We ran HSE on the Si-Ti pair (Si_{C}–Ti_{Si}) in 4H-SiC (remark: shallow levels aren't counted) and found that its highest stable q is 3 e and its most negative stable charge state is -1 e.

We ran r2SCAN with HSE06 band edges on TbTaO4 in C2/c (remark: only lower bounds) and found that its p-type pinning energy E_pin(p) − E_VBM is 1.13 eV and its n-type doping limit below the CBM is 0.48 eV.

We ran r2SCAN+rVV10 with HSE06 band edges on Mg vacancy in MgCdTe2 in Pmc21 (remark: further charges may be stable) and found that its ZPL of the conduction-band-to-defect transition (initial charge state -1) is 1.28 eV, its reorganization energy for electron capture by the q = -1 defect is 0.35 eV, its average phonon energy ⟨ħω⟩ for electron trapping at a defect of charge -1 is 17 meV, its Huang–Rhys factor S (lower bound, electron capture, q = -1) is 21.0, its classical barrier height Eb for radiationless electron capture at defect charge -1 is 0.61 eV and its Eem (radiative e⁻ capture, initial charge -1) is 0.92 eV.

When S on As's site in Al5As3S3 in Pmm2 (site 1c at 0.5 0 0.26) is calculated with HSE, the (0/+) donor level above the valence band is 2.24 eV, the (0/+) donor level below the conduction band is 0.07 eV, the (-/0) acceptor level above the valence band is 2.30 eV and the (-/0) acceptor level below the conduction band is 0.01 eV.

When a (010) slab of monoclinic Sr3CuIrO6 in C2/c (terminated by Sr2O2 over Sr, from the bulk band edges) is calculated with r²SCAN, the E_vac − E_VBM is 2.48 eV.

When C on O's site in Sr2PO3N in Pnma (site 8d at 0.23 0.53 0.33) is calculated with r2SCAN with HSE06 band edges, the (2-/-) double acceptor level above the valence band is 3.13 eV and the (2-/-) double acceptor level below the conduction band is 2.12 eV.

We ran r²SCAN on a (310) slab of skutterudite IrP3 (terminated by P (out of 3 P) over 2 Ir) and found that its electron work function is 4.98 eV.

We ran r²SCAN on Ta on Zr's site next to a vacancy of Zr in monoclinic ZrO2 in P21/c and found that its E_rel (lowest found at r = 4.56 Å, q = -3, zero at the nearest pair) is 0.53 eV.